compound; symmetry; system; functional; remark; result
surface dissociation step Hf(NH3)F4* + * → Hf(NH3)F3* + F* on Hf/N-terminated HfN(100); -; -; harmonic transition-state theory on rev-vdW-DF2; this method missed its lab check on barriers; "log10 of the forward rate constant in s⁻¹ (200 °C) -1.4; log10 of the forward rate constant in s⁻¹ (300 °C) 0.8; log10 of the forward rate constant in s⁻¹ (400 °C) 2.4; log10 of the backward rate constant in s⁻¹ (300 °C, per site at unit coverages) 6.4"
a single Co adatom on Al(111) with Mn in a quarter of its top layer; -; -; transition-state theory on RPBE; "not checked against measurements; a lower route may have been missed; a lower site may have been missed; the adatom is metastable, as it's lower once it enters or rearranges the surface; the adatom is partly embedded, or the surface buckles under it; functionals disagree on its spin; the added element's arrangement is assumed; the prefactor is assumed, and may be tenfold off"; "rate per path of exchange with a surface atom (25 °C) 1e+10 s⁻¹; rate per path of exchange with a surface atom (100 °C) 4.7e+10 s⁻¹; rate per path of exchange with a surface atom (250 °C) 2.9e+11 s⁻¹"
HF-induced splitting of Sn(OH)3-OSn(OH)3 (SnO2 model cluster) at its Sn–O bond under aqueous conditions; -; 6 further explicit waters, etchant at 1 mol/L, a path on which the metal first binds the new group; PBE0-D3(BJ)/SMD//B3LYP-D4; "this method missed its lab check; in ωB97M-V/SMD it lies below a neighboring minimum, so is no barrier from that side; includes the metal's uptake of water; the metal may hold too few waters; forms with a further bridge, which can be much lower, were left out"; Gibbs energy of the second transition state relative to the separated reactants (2 H transfers, 25 °C) -76.0 kJ/mol
Ru(0001), with a quarter layer of O in hcp hollows (2×2); -; Cl atom (bonded to W, and to Ru of the surface) of intact adsorbed WOCl4, coverage 0.99 per nm²; RPBE ΔSCF on r²SCAN+rVV10 geometries; "not checked against measurements; at best metastable, as a reacted form is lower"; core-level Cl 2p3/2 binding-energy shift (relative to Cl bonded to W in gaseous WOCl4, after adding the adsorbate-free surface's work function) -2.71 eV
monoclinic ZrO2; P2_1/c; point defect Tc_Zr, charge -1, spin 1, about C1 symmetry, nucleus: Tc with 6 O at 2.00 to 2.22 Å, part of the defect and with the most spin; PBEsol on HSE06 geometries; "transition-metal guests' couplings missed their lab check; the orbital term is left out, and may be large"; "isotropic ⁹⁹Tc hyperfine coupling a -230 MHz; axial ⁹⁹Tc hyperfine coupling b (A∥ = a + 2b) 71.5 MHz"
zircon-type HfSiO4; -; Al_Si-H_i complex, charge +1, spin 1/2, about C1 symmetry, nucleus: Si with 4 O at 1.62 to 1.63 Å, 3.43 Å from the atom with the most spin; DD-PBE0 on HSE06 geometries; -; net spin on the atom (in its Voronoi cell) -0.001 electrons
a free-standing (110) film of 8 cation layers cut from monoclinic (P21/c) Hf0.5Zr0.5O2; -; Hf and Zr in alternate planes, with 1 × (O added as a peroxide) on each face per 38 Å² cell; PBEsol on r²SCAN+rVV10 geometries; not checked against measurements; "surface energy (mean of both faces, relative to the crystal and free O2 at 0 K) 1.49 J/m²; energy relative to the bulk monoclinic (P21/c) phase and free O2 at 0 K 444.0 meV per cation; energy of the crystal that it was cut from relative to the bulk monoclinic (P21/c) phase 0.1 meV per cation; energy change from the bare film (per O added as a peroxide, taking up O2, negative if favorable) 0.093 eV; magnitude of the difference between its faces' vacuum levels 0.08 eV"
θ-Al2O3; -; Hf_Al-Si_Al complex, charge +1, spin 1/2, on the Al site with 4 O at a mean 1.77 Å and the Al site with 6 O at a mean 1.93 Å, about Cs symmetry, nucleus: O with 2 Al at 1.76 to 1.81 Å and 1 Hf at 2.04 Å, 2.04 Å from the atom with the most spin, mean of 2 alike; r²SCAN on HSE06 geometries; this charge is never the stable one; "quadrupole coupling eQVzz/h of ¹⁷O -1.26 MHz; net spin on the atom (in its Voronoi cell) 0.078 electrons"
clean Cu(111); -; gain peak (mostly the rock of CH3 bonded to N) in the infrared difference spectrum (after less before, reacting groups only, field normal to the surface, 20 cm-1 line width) of the step SiMe3(NMe2) → SiMe3* + NMe2*, 0.9 nm² cell; r²SCAN+rVV10; "such values missed their lab check in r2SCAN+rVV10; the product may have lower forms"; harmonic wavenumber 1212 cm-1
an O vacancy in amorphous In-Sb oxide (In:Sb = 5:1); -; mean over sites; HSE06 (relaxed in HSE06); "a learned potential made the glass; not checked against measurements; the RPA puts such levels lower in energy; some of its traps are shallow in r2SCAN, and may ionise in a larger cell; leaves out sites that trap nothing; at some sites another trap is over 1 eV lower"; "transition level below conduction band (+2/0) -0.34 eV; transition level below conduction band (+2/0, after any downhill hop at each charge) -0.56 eV; transition level below conduction band (+2/0, with both charges kept at one site) -0.19 eV"
unsupported 6-cation-layer ZrO2 (-111) slab cleaved from the monoclinic P21/c phase; -; bare, doped with 2 In for Zr and 1 O vacancy per 44 Å² cell, dopants in the outermost cation layer; LDA on r²SCAN+rVV10 geometries; the same calculation in r2SCAN+rVV10 missed its lab check; segregation energy from the film's middle (negative if favorable) -0.903 eV per In
the aqueous cleavage of the Si-O bond of Si(OH)2F-OSiH3 (a cluster model of SiO2) by HF2⁻; -; 6 further explicit waters, etchant at 1 mol/L, associative path; ωB97M-V/SMD//B3LYP-D4; this method missed its lab check; "electronic energy of the reactant complex relative to the separated reactants -44.1 kJ/mol; electronic energy of the first transition state relative to the separated reactants (Si-F forms) -31.4 kJ/mol; electronic energy of the first intermediate relative to the separated reactants (adduct) -60.0 kJ/mol; electronic energy of the second transition state relative to the separated reactants (H transfer) -35.5 kJ/mol; electronic energy of the second intermediate relative to the separated reactants (adduct) -45.5 kJ/mol; electronic energy of the third transition state relative to the separated reactants (Si-O breaks) -41.4 kJ/mol"
low-density amorphous InGaZnO4 (4.75 g/cm³); -; "In atom (bonded to 5 O; 3.82 Å from the defect) at an O vacancy holding two H (charge 0; as two H on metals; the missing O was bonded to 1 In and 3 Zn; nearest metals Zn at 1.8 Å, In at 1.9 Å, Zn at 2.0 Å, Zn at 3.2 Å and Zn at 3.2 Å)"; LAK on r²SCAN geometries; "such values missed their lab check, which had only other elements; a learned potential made the glass; includes a lasting rearrangement of the glass; the sign means little, as η is near 1"; quadrupole coupling C_Q of ¹¹⁵In 68 MHz
β-Si3N4(0001) with surface group densities of 6.0 nm⁻² for OH and 6.0 nm⁻² for NH; -; etch step (*N)2(*NH)Si(OH) + H2O(g) + H2O(g) → (*N)(*NH)Si(OH)2 + *NH + H2O(g) (H2O breaking the Si-N back bond (to *N), with a second H2O as the proton's relay), 1.50 nm² cell; RPBE//r²SCAN+rVV10; "not checked against measurements; a better way to the gas may need less; the surface is metastable, as it has a lower form"; desorption energy of the gaseous product 0.14 eV
the gas-phase protolysis Pt(MeCp)(CH3)3 + CH3C(O)OH → Pt(CH3C(O)O)(MeCp)(CH3)2 + CH4; -; -; transition-state theory with Eckart tunneling on PBE0-D3(BJ)//ωB97X-D3(BJ); the same calculation in ωB97M-V missed its lab check on rates; "log10 of the rate constant in cm³ molecule⁻¹ s⁻¹ (100 °C, high-pressure limit) -30.6; log10 of the rate constant in cm³ molecule⁻¹ s⁻¹ (200 °C, high-pressure limit) -27.5; log10 of the rate constant in cm³ molecule⁻¹ s⁻¹ (300 °C, high-pressure limit) -25.4; log10 of the rate constant in cm³ molecule⁻¹ s⁻¹ (400 °C, high-pressure limit) -23.9"
silicon (100)-(2×1) with a single fluorine on each dimer atom; -; "etch step (*O)(*Si)(*SiF)SiF + F(g) → (*O)(*Si)SiF2 + *SiF• (F• breaking the Si-Si dimer bond; O inserted in one of its back bonds), 1.18 nm² cell"; HSE06-D3(BJ)//r²SCAN+rVV10; not checked against measurements; reaction energy (from the separated reactants to the product) -4.15 eV